{"formula": "reaction Ru(MeCp)2* → Ru(MeCp)* + (MeCp)* on Ru(0001) precovered with 7.5 CO per nm²", "case": "1.59 nm² of surface per periodic cell", "xc": "optB88-vdW//rev-vdW-DF2", "remark": "the same calculation in rev-vdW-DF2 missed its lab check on clean surfaces' barriers", "activation barrier relative to the adsorbed reactant [eV]": 1.35}
{"formula": "AlClI2* → AlClI* + I* on θ-CuAl2(101) (Al/Cu-terminated)", "xc": "r²SCAN+rVV10//rev-vdW-DF2", "remark": "the same calculation in rev-vdW-DF2 missed its lab check", "activation barrier relative to the adsorbed reactant [eV]": 0.00, "TS energy vs. gas-phase reactant [eV]": -2.10}